Calculated properties

Compound & Symmetry & Case & Theory & Result \\
\hline
BiAu4Sr4Sb & P4/m & - & HSE06 & electronic density of states near the Fermi level (within about 0.4 eV) 0.414 states/eV per atom \\
Ti3Sb & Pm-3n & substitutional phosphorus impurity at the antimony site (P_Sb), 1 out of 8 & r2SCAN & electronic density of states near the Fermi level (within about 0.4 eV) 1.300 states/eV per atom \\
CsCl-type MnNi & - & - & PBEsol+SOC & electronic density of states near the Fermi level (within about 0.4 eV) 0.793 states/eV per atom; max. atomic spin moment ms 3.415 μ_B; maximum absolute site-resolved orbital moment m_orb 0.047 μ_B \\
AgAuSb & F-43m & neutral antimony-on-gold antisite (Sb_Au), 24 atoms per supercell & PBEsol & electronic density of states near the Fermi level (within about 0.4 eV) 0.344 states/eV per atom \\